With DFT (LDA), we obtain for an atomically thin sheet of NbWS3Se (Cm, no. 8) (thickness of 2 layers) (remark: doubtful) an E_vac − E_F of 5.9 eV.